Ni(CO)4* → Ni(CO)3* + CO* on Si-terminated NiSi2(111) with 2.6 N(CH3)2 nm⁻² preadsorbed, lateral cell area: 1.15 nm²
functional: harmonic transition-state theory on r²SCAN+rVV10//rev-vdW-DF2
remark: the same calculation in rev-vdW-DF2 missed its lab check on clean surfaces' barriers; an adsorbed state may be short-lived; may be too fast, as any rise to the separated fragments isn't counted
log10 of the forward rate constant in s⁻¹ (200 °C): 2.1
log10 of the forward rate constant in s⁻¹ (300 °C): 3.6
log10 of the forward rate constant in s⁻¹ (400 °C): 4.7

bare Pd(111), C atom (bonded to H and 2 C, and to 2 Pd of the surface) of intact adsorbed Ru(EtCp)2, coverage 0.95 per nm²
functional: PBEsol ΔSCF on r²SCAN+rVV10 geometries
remark: not checked against measurements; partly dissociated, with a bond stretched by over 18%
core-level C 1s binding-energy shift (relative to C bonded to H, 2 C and Ru in gaseous Ru(EtCp)2, 1.43, 1.43 and 2.18 Å from its heavy neighbours, after adding the adsorbate-free surface's work function): -0.28 eV